Formula, Symmetry, System, Theory, Energy relative to the unstrained cell [meV/atom], "Mean in-plane stress, positive in tension [GPa]"
YScAl2N4, C2/m, +2.4% biaxial strain in the (010) plane, MACE-MPA-0+D3(BJ) (machine-learned potential), 15.94, 9.524
ordered Cd0.25Mg0.75S0.5Te0.5, "Pm, no. 6", -0.75% biaxial strain parallel to (001), GGA-PBEsol, 0.765, -0.588